Computed values

According to BEEF-vdW on rev-vdW-DF2 geometries, an ordered monolayer of the thiol C11H24OS (R-SH → RS* + ½ H2, R = 11-hydroxyundecyl) on bare NiAl(110) (remark: not checked against measurements; a small difference, which magnifies errors) has a reaction energy per added molecule (on going from 3.46 to 4.33 per nm², negative if favourable) of -1.3 eV.

At the B2GP-PLYP-D3(BJ)//ωB97X-D3(BJ) level, the gas-phase dissociative electron attachment e⁻ + MnCp(CO)2(N2) → MnCp(CO)2⁻ + N2 (remark: not checked against measurements; the double hybrid and the other functionals disagree; spin-contaminated) shows a thermochemical threshold energy at 0 K of 0.90 eV.

At the LAK on r²SCAN geometries level, a Ga atom (with a share of the trapped electrons; neighbours O at 1.80, 1.83, 1.85 and 1.88 Å; nearest metal Ga at 2.90 Å; 2.29 Å from the defect) at an O vacancy (charge 0; the missing O was bonded to 4 Ga; nearest metals Ga at 2.0 Å, Ga at 2.1 Å, Ga at 2.3 Å, Ga at 2.3 Å and Ga at 3.1 Å) in Ga2O3 in the amorphous phase (remark: such values missed their lab check; a learned potential made the glass) shows a quadrupole coupling C_Q of ⁷¹Ga of 14.4 MHz and a field-gradient asymmetry η of 0.76.

According to LC-ωPBE-D3(BJ)/SMD//B3LYP-D4, the aqueous cleavage of the Si-N bond of Si(SiH3)3-NHSiH3 (a cluster model of silicon-rich nitride) by H3PO4 (3 further explicit waters, etchant at 1 mol/L, direct path with no adduct) (remark: this method missed its lab check; no saddle was found, so a constrained structure stands in for it) has a Gibbs energy of the transition state relative to the separated reactants (Si-O forms and Si-N breaks, 25 °C) of 52.4 kJ/mol.

At the PBEsol on HSE06 geometries level, substitutional Ta on the Hf site in HZO (Pc) (polar orthorhombic phase, Hf and Zr in alternate (001) planes, charge -2, spin 1/2, about C1 symmetry, nucleus: O with 1 Ta at 2.14 Å, 2 Zr at 2.19 to 2.23 Å and 1 Hf at 2.24 Å, 2.14 Å from the atom with the most spin) (remark: this charge is never the stable one) shows an isotropic ¹⁷O hyperfine coupling a of 1.42 MHz, an axial ¹⁷O hyperfine coupling b (A∥ = a + 2b) of -2.69 MHz, a quadrupole coupling eQVzz/h of ¹⁷O of 1.64 MHz and a net spin on the atom (in its Voronoi cell) of 0.027 electrons.

According to HSE06 ΔSCF on r²SCAN+rVV10 geometries, a Sb atom (in C8H24GeO2SbSi2; bonded to Ge and 2 Si) of the adsorbed product of the step O-Ge(OMe)3* + Sb(SiMe3)3 → O-Ge(OMe)2(Sb(SiMe3)2)* + SiMe3(OMe) (earlier: Ge(OMe)4 binds at O-H and loses OMe as MeOH) on (101) face of alpha-cristobalite SiO2 carrying 4.9 hydroxyls per square nanometre as single silanols (adsorbed at an areal density of 0.61/nm²) (remark: its lab check passed, but had no case like this; its calibration, in a metal, may not carry over; the product may have lower forms; less sure, as electrons probably drifted into a level that the hole pulls down) has a core-level Sb 3d5/2 binding energy (from the vacuum level of the adsorbate-free surface, calibrated to one measured line) of 534.08 eV.

At the harmonic transition-state theory on r²SCAN+rVV10//rev-vdW-DF2 level, HI* → H* + I* on Si-terminated tetragonal WSi2(112) with 4.8 preadsorbed Cl atoms per nm² (slab cell with a surface area of 1.24 nm²) (remark: the same calculation in rev-vdW-DF2 missed its lab check on clean surfaces' barriers; the surface itself rearranges; the layer rearranges into a higher form than its reference, and a lower one may exist) shows a log10 of the backward rate constant in s⁻¹ (300 °C, per site at unit coverages) of 0.7.

At the PBEsol ΔSCF on r²SCAN+rVV10 geometries level, a C atom (bonded to 3 H and O; one of 3 alike) of intact adsorbed Si(nPr)(OMe)3 on hydroxylated monoclinic ZrO2 (-111) facet with 4.5 μ-OH groups per nm² (adsorbed at an areal density of 0.75/nm²) (remark: its lab check passed, but had no case like this; a bond of the surface opens) shows a core-level C 1s binding energy (from the vacuum level of the adsorbate-free surface, calibrated to one measured line) of 291.58 eV.

At the HSE06 (relaxed in HSE06) + transition-state theory with r²SCAN prefactors level, O-vacancy defect in a-In-Ga-Zn-O of metal composition In:Ga:Zn = 3:1:1 (atomic) (realization no. 1 of the 168-atom cell) (remark: a learned potential made the glass; not checked against measurements) shows a log10 of the diffusivity's Arrhenius prefactor in cm²/s (charge +2, 100 to 400 °C) of -0.5.

According to G0W0@r²SCAN + r²SCAN relaxation energies, the Mo interstitial in baddeleyite-type hafnium oxide (remark: a lower state may be missing; less sure for a partly filled d or f shell; the host's gap may be too narrow; not converged with the cell's size; not checked against measurements) has a transition level above valence band (-1/-2) of 5.45 eV.

According to LAK on r²SCAN geometries, an O atom (bonded to 3 Ga; 3.72 Å from the defect) at an O vacancy (charge +2; the missing O was bonded to 2 Ga and 1 Zn; nearest metals Ga at 2.3 Å, Zn at 2.3 Å, Ga at 2.4 Å, Ga at 3.1 Å and Ga at 3.4 Å) in amorphous Ga-Zn oxide (Ga:Zn = 2:1) (remark: such values missed their lab check; a learned potential made the glass) has a quadrupole coupling C_Q of ¹⁷O of 5.49 MHz.

At the r2SCAN meta-GGA level, Ga migration by the vacancy mechanism in Ta (Im-3m) (on Ta's site, paired with a vacancy of Ta) (remark: not checked against measurements) shows a migration barrier (in all three dimensions) of 0.95 eV, a top of the highest hop in which the guest moves (above the lowest guest-vacancy pair) of 0.82 eV and a solute-vacancy binding energy (positive if they attract) of 0.45 eV.

According to r2SCAN meta-GGA, Pt diffusion along the Cu(111)/Ti-terminated TiN(111) coincidence interface (domain-matched at 4:3 surface unit cells, 30° twist, TiN carrying strains of -2.4% and -2.4%) (remark: this method missed its lab check; an idealized interface) has an activation energy including any defect formation (along [-101]) of 1.66 eV, an activation energy including any defect formation (along [1-21]) of 1.66 eV, an activation energy in the easiest direction minus the bulk's of -0.65 eV and an activation energy in the easiest direction minus the bulk's, plus the segregation energy of -1.13 eV.

According to HSE06 hybrid DFT, an O vacancy with added F near the interface of Al2O3 on cation-terminated In0.5Ga0.5As(001) (0.1 Å into In0.5Ga0.5As from interface 1 (cation-terminated top (001) face of In0.5Ga0.5As, in contact with Al2O3)) (remark: one site in one model) has a net spin moment (charge state +1) of 0.00 μB, a length of the F atom's shortest bond, to Al (charge state +1) of 1.758 Å and an intrinsic atomic orbital (IAO) charge of the F atom (charge state +1) of -0.52 e.

According to r²SCAN+rVV10, the etch step (*Ge)(*GeH)2GeH + HBr(g) → (*GeH)2GeHBr + *GeH (HBr breaking the Ge-Ge back bond) on Ge(110):H (1 H per top Ge) (A_cell = 1.36 nm²) (remark: its k-points omit Γ, so the gap may be too wide) has a highest occupied level of the slab (before the step, relative to vacuum) of -4.97 eV and a lowest unoccupied level of the slab (before the step, relative to vacuum) of -2.84 eV.

According to r2SCAN meta-GGA, an In atom (bonded to 6 O; 2.48 Å from the defect) at interstitial H (charge -1; as a hydroxyl; nearest metals In at 2.5 Å, In at 2.6 Å, In at 2.7 Å, In at 2.8 Å and In at 2.9 Å) in In2O3 in the amorphous phase (remark: such values missed their lab check, which had only other elements; a learned potential made the glass; it may ionize in a larger cell; metals trap two of the electrons, and in HSE06 such forms are almost never as stable as charge +1; includes a lasting rearrangement of the glass) has a quadrupole coupling C_Q of ¹¹⁵In of 130 MHz and a field-gradient asymmetry η of 0.56.